First-principles data

We ran rev-vdW-DF2 on a neutral vacancy on the N sublattice in Sr6AuN (C2/m, No. 12) (supercell size: 32 atoms) and found that its electronic density of states near the Fermi level (within about 0.4 eV) is 0.809 states/eV per atom.

When MoPd8 (I4/mmm, No. 139) is calculated with DFT-PBEsol, the second-order elastic constant C33 is 283.9 GPa, the second-order elastic constant C44 is 110.5 GPa, the polycrystalline Poisson's ratio ν (Hill average) is 0.339, the longitudinal sound velocity vl (polycrystalline) is 5.183 km s⁻¹, the aggregate shear-wave velocity VS is 2.558 km s⁻¹ and the θD^el is 350.5 K.

When the (100) surface of YScInN3 (P4/nmm) (9.9 Å film) is calculated with hybrid DFT (HSE06), the ionization potential is 4.14 eV.

When a neutral vacancy on the Ga sublattice in BaPd3Ga4 (P4/mmm, No. 123) (vs. pure elements, 32 atoms/cell) is calculated with PET-OMat-S (machine-learned potential), the E_f is 1.41 eV.

We ran DFT-PBEsol on C54 titanium disilicide(110) (slab thickness = 4.1 Å) (remark: doubtful) and found that its work function Φ is 3.82 eV. In experiments on TiSi2 (Fddd), the work function is 3.95 eV.

We ran DFT (r2SCAN) on MgZr3N4(100) (I4/mmm, No. 139) (slab thickness = 9.0 Å) and found that its ⟨dNN⟩ is 2.187 Å, its film thickness (nucleus to nucleus) is 6.873 Å and its minimum nearest-neighbour distance is 2.068 Å.

When Ta5Rh(010) (Cmmm, No. 65) (slab thickness = 6.8 Å) is calculated with MS-PBEl, the work function Φ is 4.66 eV.

When HfZrTi2Mn2Ru2 (P-4m2) is calculated with DFT (r2SCAN) (remark: doubtful), the V/N is 15.4 Å³/atom.

When Ag substituting for Ru in Ta5Ru (P4/mmm) (1 in 4) is calculated with rVV10, the electronic density of states near the Fermi level (within about 0.4 eV) is 0.850 states/eV per atom.

When I on the S site (site 3 of 3) in Cu2SiS3 (Fdd2, No. 43) (substitution level 1/12) is calculated with hybrid DFT (HSE06), the a-axis lattice constant is 7.664 Å, the b is 22.77 Å, the unit-cell parameter c is 10.42 Å, the ⟨dNN⟩ (dopant site, 4-fold coordination) is 2.906 Å and the volumetric strain based on volume per atom is 6.069 %.

We ran DFT-PBEsol on a neutral Fe-on-Rh antisite defect in VFeIrRh (I-4m2, No. 119) (supercell size: 32 atoms) (remark: doubtful) and found that its electronic density of states near the Fermi level (within about 0.4 eV) is 0.943 states/eV per atom, its spin polarisation of the electronic states near the Fermi level is -1.76 %, its total spin moment ms of the cell is 0.955 Bohr magnetons and its largest single-site spin moment (m_max) is 2.372 Bohr magnetons.

When Sc2Ni3Zn (P63/mmc, No. 194) is calculated with DFT-PBEsol, the heat of formation is -0.52 eV/atom.